{"formula": "ZrPdSi", "sg": "Pnma", "case": "yttrium substitutional on zirconium (YZr), 1 in 8", "xc": "PET-OMat-S (machine-learned potential)", "substitution energy [eV]": 0.2}
{"formula": "Mo₂RuAl₅", "sg": "P4/mmm", "case": "neutral aluminum monovacancy (VAl) (next to 8 Al and 4 Mo), 32-atom cell", "xc": "DFT-PBEsol", "density of states N(E) averaged over approximately EF ± 0.4 eV [states/eV per atom]": 0.739}
{"formula": "SrCo₂PAs", "sg": "I4mm", "case": "zinc substitutional on cobalt (ZnCo), 1 in 10", "xc": "DFT-PBEsol", "lattice constant a [Å]": 3.817, "c-axis length [Å]": 11.59, "average of the 4 shortest interatomic distances from the doping site [Å]": 2.386, "volume change per atom [%]": 1.577}
{"formula": "D019 WIr₃", "sg": "P6₃/mmc", "xc": "BLYP", "density of states N(E) averaged over approximately EF ± 0.4 eV [states/eV per atom]": 0.582}
{"formula": "CaMnF₅", "sg": "C2/c", "case": "zinc substitutional on manganese (ZnMn), 1 in 4", "xc": "DFT-HSE06", "remark": "not the ground state", "calculated highest occupied to lowest unoccupied eigenvalue gap [eV]": 0.383, "total magnetic moment per cell [μB]": 11, "largest atomic spin magnetic moment [μB]": 3.232}
{"formula": "WMo₂STe₅", "sg": "Cm", "xc": "r2SCAN+rVV10", "effective mass of electrons [m₀]": 0.61}
{"formula": "Hf₂TaRu", "sg": "P4/mmm", "case": "(110) surface plane, 4.5 Å film", "xc": "DFT-HSE06", "density of states N(E) averaged over approximately EF ± 0.2 eV [states/eV per atom]": 0.673}
{"formula": "L10 AuCu", "sg": "P4/mmm", "case": "lithium substitutional on copper (LiCu), 1 in 16", "xc": "DFT-HSE06", "substitution energy [eV]": -0.9}
{"formula": "RbHgBr₃", "sg": "C2/m", "case": "(001) surface plane, 10.2 Å film", "xc": "DFT-PBEsol", "E_vac − E_VBM [eV]": 6.3}
{"formula": "Cs2MnCl6", "sg": "Fm-3m", "case": "(110) surface, 7.2 Å film", "xc": "WC", "remark": "doubtful: it includes the strain energy of another functional's geometry", "surface energy per unit area [J/m²]": 0.1}
{"formula": "δ-Al₃Ni₂", "sg": "P-3m1", "xc": "v2-sregTM", "density of states N(E) averaged over approximately EF ± 0.4 eV [states/eV per atom]": 0.289}
{"formula": "HfZrCS", "sg": "P6₃mc", "xc": "BEEF-vdW", "density of states N(E) averaged over approximately EF ± 0.4 eV [states/eV per atom]": 0.227}